Computed values

RuBr2 in P-3m1 by HSE06 => calculated band gap 2.44 eV
NaCuCdGeS4 in I-4 by HSE06+D3 => calculated band gap 2.22 eV